Computed values

According to transition-state theory with Eckart tunneling on ωB97M-V//ωB97X-D3(BJ), the gas-phase reaction Si(CH3)3(N(CH3)2) + Si(CH3)(OSiH3)3 → Si(CH3)4 + Si(OSiH3)3(N(CH3)2) (second reactant: a molecular model of a methyl; surface modeled: a low-k organosilicate) (remark: not checked against measurements) has a log10 of the ratio of reaction rate to collision rate at 100 °C in the high-pressure limit of -39.9, a log10 of the ratio of reaction rate to collision rate at 200 °C in the high-pressure limit of -33.4, a log10 of the ratio of reaction rate to collision rate at 300 °C in the high-pressure limit of -29.1 and a log10 of the ratio of reaction rate to collision rate at 400 °C in the high-pressure limit of -26.0.